DFT results

amorphous InGaZnO4 generated with a cooling rate of 270 K/ps, O atom (bonded to 1 In and 3 Zn at 1.97 to 2.11 Å), undefected host, quenched structure no. 6 by r²SCAN (remark: such values missed their lab check; a learned potential made the glass) -> nuclear quadrupole coupling constant C_Q of ¹⁷O 1.57 MHz, EFG asymmetry parameter η 0.56